HSE06 predicts that Mg2Zn2S3Se (Pm) (+1.6% uniaxial strain along [010]) has a calculated band gap of 3.43 eV. HSE06 gives tetragonal niobium nickel silicide NbNi₂Si₂ (I4/mmm) a calculated band gap of 0.00 eV. LDA predicts that Mg2La2Ag2SiGe3 (C2) has a calculated band gap of 0.00 eV. WC predicts that hexagonal intermetallic Ru₅Cu₃ (P-6m2) (with the lattice vectors of Ru₅Pt₃) has a calculated band gap of 0.00 eV. HSE12s+SOC predicts that rhombohedral titanium niobium carbide TiNbC₂ (R3m) has a calculated band gap of 0.00 eV. TPSSh predicts that In2TiF6 (C2/m) (+3% shear strain between [001] and [010]) has a calculated band gap of 1.97 eV. LDA predicts that monoclinic Ca₃CdF₄Cl₄ (Pm) has a calculated band gap of 3.80 eV. mBJ predicts that tetragonal gallium aluminum phosphide GaAl₄P₅ (I-4m2) has a calculated band gap of 2.41 eV. r2SCAN gives HfCoP (P-62m) a calculated band gap of 0.00 eV. HSE06 gives monoclinic Ta₄SiC (P2/m) a calculated band gap of 0.00 eV. Measurements on GaP0.2As0.8 (alloy, F-43m) find a band gap of 1.65 eV (300 K, direct, electroreflectance). HSE06 gives orthorhombic Ga₅As₄P (Imm2) a calculated band gap of 1.54 eV. HSE06 gives La4Zn (I4/mmm) a calculated band gap of 0.00 eV.